First-principles data

compound & symmetry & system & theory & remark & result \\
\hline
AgLuTe$_2$ & P$\bar{3}$m1 & - & LDA & doubtful: it includes the strain energy of another functional's geometry & energy of formation -0.8 eV per atom \\
HfSe & P6$_3$/mmc & v$_{Hf}^{0}$, 36-atom cell & r²SCAN & - & density of states within about 0.4 eV of the Fermi level 0.335 states/eV per atom \\
Zr$_2$Hf & P$\bar{6}$2m & Ta$_{Zr}$ (next to 6 Hf and 6 Zr), 6.25% Ta & r²SCAN & - & lattice constant a 5.568 Å; lattice constant c 5.118 Å; mean distance from the doped site to its 12 nearest neighbours 3.146 Å; change in volume per atom -1.049 % \\
TaHf$_3$VS$_{10}$ & P3m1 & - & r2SCAN+D3(BJ) & - & lattice constant a 3.516 Å; lattice constant c 29.09 Å \\
Nb$_3$TiC$_2$N$_2$ & I4/mmm & (100) slab, 8.8 Å film & PBEsol & - & surface energy 1.6 J/m² \\
BiRh$_2$MgO$_6$ & R3 & v$_{O}^{0}$ (3-fold site), 40-atom cell, from the pure elements & GAM & doubtful: it includes the strain energy of another functional's geometry & defect formation energy 2.3 eV \\
Pt$_2$La$_3$ & R$\bar{3}$ & v$_{La}^{0}$ (10-fold site), 30-atom cell, La-rich & r2SCAN+SOC & doubtful: it includes the strain energy of another functional's geometry & defect formation energy 0.8 eV \\
ZrHf$_2$C$_2$N & P$\bar{3}$m1 & N$_{C}^{0}$, 24-atom cell & HSE06 & - & density of states within about 0.4 eV of the Fermi level 0.153 states/eV per atom \\
BiPd$_5$Se$_2$ & - & Sb$_{Bi}$ in a sheet, 1 in 4 & HSE06 & - & substitution energy -0.5 eV \\
ZnWNb$_{14}$ & P4/mmm & v$_{Nb}^{0}$ (site 2 of 5), 32-atom cell, from the pure elements & PET-MAD-S 1.6 (machine-learned potential) & - & defect formation energy 2.3 eV \\
Al$_2$Na$_2$SSe$_3$ & C2 & v$_{Se}^{0}$ (site 2 of 2), 48-atom cell, from the pure elements & vdW-DF-cx & doubtful: it includes the strain energy of another functional's geometry & defect formation energy 2.6 eV \\
Cu$_4$Zr$_3$Sc & P4/mmm & (110) slab, 4.5 Å film & r²SCAN & - & density of states within about 0.2 eV of the Fermi level 1.067 states/eV per atom \\
Sc2RhGeSi & C2/m & (010) surface, 8.0 Å film & HSE06 & - & calculated band gap 0.0 eV \\
Ni$_4$MgO$_8$ & R$\bar{3}$m & - & AM05 & - & calculated gap between filled and empty levels 0.000 eV \\
NiPd$_5$GeSi$_2$ & Amm2 & (010) slab, 22.5 Å film & r²SCAN & - & mean distance to the nearest neighbour 2.387 Å; distance between the film's outermost nuclei 20.89 Å; shortest distance between two atoms 2.292 Å \\
SmRu$_2$Ge$_2$ & I4/mmm & (100) surface, 4.2 Å slab & PBEsol & doubtful & surface energy 1.8 J/m² \\
Cd$_4$BeSe$_2$S$_3$ & C2 & - & HSE06 & doubtful: it includes the strain energy of another functional's geometry & energy of mixing from BeCd4Se5 and BeCd4S5 in the I-4 structure 4.134 meV/atom \\
ordered Ta$_{0.6}$Nb$_{0.4}$C & Immm & (001) slab, 15.7 Å film & BEEF-vdW & - & density of states within about 0.2 eV of the Fermi level 0.387 states/eV per atom \\
MgCd3S2Te2 & Cm & (010) surface, 8.7 Å film & PBEsol & - & electron affinity 3.9 eV \\
VZr$_2$Hf$_2$S$_{10}$ & C2/m & S$_{i}^{0}$, 30-atom cell, from the pure elements & rVV10 & - & defect formation energy 1.0 eV \\
InCuBa$_3$ & C2/m & v$_{Cu}^{0}$, 30-atom cell & r²SCAN & - & mean outward shift of the defect site's first shell of neighbours 0.112 Å; largest shift of a host atom 0.639 Å \\
Cu$_2$Co$_3$Ru & Amm2 & v$_{Co}^{0}$ (next to 4 Co, 4 Cu and 4 Ru), 36-atom cell & PBEsol & - & mean outward shift of the defect site's first shell of neighbours -0.017 Å; largest shift of a host atom 0.054 Å \\
Sn$_2$AgNi$_3$Sb & Cm & - & GAM & - & density of states within about 0.2 eV of the Fermi level 0.449 states/eV per atom \\
InSr$_2$KBr$_6$ & R3 & v$_{Sr}^{0}$ (site 1 of 2), 30-atom cell, from the pure elements & AM05 & doubtful: it includes the strain energy of another functional's geometry & defect formation energy 4.4 eV \\